We ran RPBE on a (100)-oriented D022 tantalum trialuminide surface (7.7 Å thick) (remark: doubtful: it includes the strain energy of another functional's geometry) and found that its surface energy γ is 1.96 J/m^2.